Calculated properties

formula  space group  system  lab value  method  remark  result
Ta$_4$Al  No. 87  -  -  r²SCAN  -  ρ(300 K) 47.2 μΩ·cm
scheelite-type barium molybdate  No. 88  +1.5% biaxial strain in the (001) plane, other dimensions held  unstrained BaMoO4 (scheelite, I41/a): optical gap = 4.3 eV (powder, solid-state synthesis at 900 C, crystallite size 154 nm, UV-Vis absorption)  revTPSS  -  theoretical VBM–CBM gap 4.22 eV
Ag$_2$HgSnSe$_2$Te$_2$  No. 42  -  -  r²SCAN  -  average volume per atom 31.0 Å^3/atom
ordered Mg$_{0.8}$Zn$_{0.2}$O  No. 139  +2.4% biaxial strain in the (001) plane  -  PET-OMat-S+D3(BJ) (machine-learned potential)  -  average volume per atom 9.8 Å^3/atom
CuHg$_2$GaSeS$_3$  No. 1  -  -  PET-OMAD-S (machine-learned potential)  -  S-wave velocity of the polycrystalline material 1.795 km/s; Debye temperature Θ$_D$ from the average sound velocity 213.7 K
Mo$_2$W$_2$Se$_7$S  No. 8  -1.5% uniaxial strain along [001]  -  GFN1-xTB (tight binding)  doubtful: it relaxed to a cell whose proportions differ from the given one's by over 8%; without LO-TO splitting  highest-frequency Γ mode without LO–TO splitting 354 1/cm
L12 TaCo$_3$  -  -  -  vdW-DF-cx  -  N(E) within ~0.2 eV of E$_F$ 0.960 states/eV per atom; mean magnitude of the group velocity on the Fermi surface 2.557 10⁵ m/s
Pd  Fm-3m  -1.6% biaxial strain in the (110) plane  -  PET-OMat-S (machine-learned potential)  -  energy difference ΔE with respect to the unstrained lattice 5.273 meV atom⁻¹; avg. in-plane stress (+ = tension) -3.365 GPa
ZrAuGa  No. 12  -  -  r2SCAN+D3(BJ)-ATM  -  enthalpy of formation -0.63 eV/atom
BeTe  P42/mnm  -  BeTe (F-43m): bulk modulus = 66.8 GPa  r²SCAN  -  K$_0$ 55 GPa
RhPt$_2$Zn  No. 65  -3% biaxial strain in the (001) plane  -  LDA  without LO-TO splitting  highest-frequency Γ mode without LO–TO splitting 265 1/cm
AgCuGa$_2$Se$_4$  No. 121  -  -  BEEF-vdW  -  K$_0$ 50 GPa
LaCoP  I41md  -1.6% biaxial strain in the (001) plane  -  PET-OMat-S (machine-learned potential)  -  energy difference ΔE with respect to the unstrained lattice 4.461 meV atom⁻¹; avg. in-plane stress (+ = tension) -2.477 GPa
RbLi2BiBr3Cl3  P1  +1% biaxial strain in the (100) plane, other dimensions held  -  r²SCAN  -  static dielectric constant ε$_0$ 10.0
GaAlB$_2$AsP$_3$  No. 6  -  -  HSE06  -  average volume per atom 16.4 Å^3/atom
magnesium selenide  No. 160  -  MgSe (zinc blende, F-43m): band gap = 4.05 eV (300 K)  r²SCAN  -  theoretical E$_g$ (direct) 3.341 eV